Crystal & Space group & System & Method & Remark & Workfunction [eV] & observed \\
\hline
B19 TiPt(100) surface & #51 & 6.9 Å film & r²SCAN & - & 4.13 & - \\
ordered W$_{0.25}$Mo$_{0.75}$C(100) surface & #44 & 7.2 Å film & GGA-PBEsol & - & 4.43 & - \\
Nb$_{6}$AsP$_{5}$(010) surface & #44 & 10.1 Å film & r²SCAN & - & 4.63 & - \\
TiO2 & - & (100) film, about 14 Å thick, with Se for the outermost O & rVV10 & - & 5.64 & - \\
LiZn(110) surface & #221 & 12.9 Å film & GGA-PBEsol & - & 3.38 & - \\
MoCoSi(110) surface & #216 & 9.8 Å film & GGA-PBEsol & - & 4.74 & - \\
B2 CoFe(110) surface & #221 & 4.0 Å film & r²SCAN & - & 4.73 & - \\
ordered NiGe$_{0.5}$Si$_{0.5}$(001) surface & #11 & 5.7 Å film & GGA-PBEsol & - & 4.40 & - \\
MnP-type ZrTe & Pnma & (001) surface, 10.5 Å film & GGA-PBEsol & - & 3.86 & - \\
ScAuGe(110) surface & #216 & 8.9 Å film & r²SCAN & - & 4.08 & - \\
FeAs2 & Pnnm & (100) surface, 7.9 Å film & rev-vdW-DF2 & doubtful & 4.87 & - \\
CuMnSe2 & R-3m & (11-20) surface, 7.4 Å film & GGA-PBE & - & 4.79 & - \\
CuO & P42/mmc & (101) surface, 7.7 Å film & GGA-PBE & - & 5.42 & CuO (C2/c): work function = 5.34 eV (photoelectric threshold of semiconductor, surface possibly not fully clean) \\
LiIr(11$\bar{2}$0) surface & #187 & 4.0 Å film & GGA-PBEsol & - & 3.71 & - \\
ordered Zr$_{0.5}$Ti$_{0.5}$Te$_{2}$ & #10 & nanosheet, 2 layers & DFT-LDA & - & 5.16 & - \\
Ni$_{2}$AgSn(110) surface & #225 & 6.5 Å film & GGA-PBEsol & - & 4.74 & - \\
ordered PtSe$_{1.5}$Te$_{0.5}$ & #156 & nanosheet, 3 layers & DFT-LDA & doubtful & 5.39 & - \\
TiNbRu$_{2}$(110) surface & #123 & 4.3 Å film & AM05 & - & 3.98 & - \\
HfZr$_{2}$CN$_{2}$(10$\bar{1}$0) surface & #164 & 11.2 Å film & GGA-PBE & - & 3.63 & - \\
FeSe & - & As substitutional on Se (As$_\text{Se}$) in a sheet, 25% As & r²SCAN & doubtful & 4.72 & - \\
HfSnS$_{4}$ & - & Cl substitutional on S (Cl$_\text{S}$) (next to 2 Hf and 1 Sn) in a sheet, 12.5% Cl & MS2 & doubtful & 5.25 & - \\
FeS & - & Li substitutional on Fe (Li$_\text{Fe}$) in a sheet, 5.56% Li & DFT-LDA & - & 5.01 & - \\
L1₀-ordered AuAg(101) surface & - & 12.0 Å film & PW91 & - & 4.82 & - \\
PtSn$_{2}$ & - & (111)-oriented film, about 11 Å thick, with In for the outermost Sn & GGA-PBEsol & - & 4.21 & - \\